Simulation summary

Ni8Pt in Immm, (010) surface by r2SCAN -> work function Φ 4.33 eV
CsSc₄SbS₄ in P6̄m2, #187 by r2SCAN -> bulk elastic modulus 69 GPa